Calculations on cubic Ba₂UZnO₆ in #225 (under biaxial strain of +1.5% in the (001) plane) with HSE06 yield a calculated smallest direct gap of 3.580 eV.
With r2SCAN, we obtain for cubic TiMn₄Al in #216 (biaxially strained by -4.5% in the (111) plane, cell otherwise fixed) a near-Fermi-level density of states (DOS, window half-width ≈ 0.2 eV) of 1.049 states/eV per atom, a strain energy of 91.23 meV per atom and a mean in-plane stress σ∥ (positive = tensile) of -29.68 GPa.
With r2SCAN+SOC, we obtain for trigonal Nb₂Ti₃V₄ in #164 (under biaxial strain of +2% in the (0001) plane) a near-Fermi-level density of states (DOS, window half-width ≈ 0.2 eV) of 1.084 states/eV per atom, a strain energy of 7.121 meV per atom and a mean in-plane stress σ∥ (positive = tensile) of 3.732 GPa.
With TASK, we obtain for Ga7As6Sb in R3m an electron effective mass m* of 0.06 m_0.
With HSE06, we obtain for Mn2CrTe6 in C2/m a largest local spin magnetic moment μ_spin of 3.873 μ_B.
Measurements on AgNbO3 (phase not stated) find a band gap of 2.9 eV. With HSE06, we obtain for monoclinic AgNbO₃ in #12 a calculated band gap Eg of 3.41 eV.
With PBEsol, we obtain for monoclinic K₂PdMg₂Cl₈ in #12 a mass density of 2.722 g/cm^3, a nearest-neighbor distance averaged over all atoms of 2.438 Å, a cell parameter a of 11.42 Å, a unit-cell edge length b of 6.548 Å, a c lattice constant of 8.778 Å and a β (conventional cell) of 106.2 °.
With rVV10, we obtain for trigonal TaFeTe₂ in #156 (120-degree spiral spin configuration) a net magnetization of 0.00 μ_B/atom.